Calculated properties

Compound, System, Theory, Shortest carbon-molybdenum distance [Å], Bader-analysis charge state of the carbon solute (negative = electrons gained) [e], "Grain boundary expansion relative to the clean boundary, measured along the boundary normal [Å]"
C at the Σ5 twist boundary on the (001) plane of bcc Mo, "interstitial segregant, 2.01 atoms/nm² of boundary", r²SCAN, 2.11, -1.52, 0.09